Computed values

formula; case; functional; remark; result
low-density a-InGaZnO4 (ρ = 5.53 g/cm³); "In atom (neighbours O at 2.15, 2.18, 2.20, 2.23 and 2.33 Å; H at 1.84 Å; nearest metal In at 3.15 Å; 1.84 Å from the defect) at interstitial H (charge -1; as H on metal; nearest metals In at 1.8 Å, In at 2.3 Å, Ga at 3.2 Å, Zn at 3.5 Å and Ga at 3.5 Å)"; HSE06 on r²SCAN geometries; "such values missed their lab check, which had only other elements; a learned potential made the glass; usually not the lowest form at this charge"; "quadrupole coupling C_Q of ¹¹⁵In -140 MHz; field-gradient asymmetry η 0.41"
indium zinc oxide (amorphous, 2 In per 1 Zn); "In atom (bonded to 5 O; 2.02 Å from the defect) at an O vacancy (charge +2; the missing O was bonded to 4 In; nearest metals In at 2.0 Å, In at 2.1 Å, In at 2.3 Å, In at 2.6 Å and In at 3.4 Å)"; LAK on r²SCAN geometries; "such values missed their lab check, which had only other elements; a learned potential made the glass"; quadrupole coupling C_Q of ¹¹⁵In 245 MHz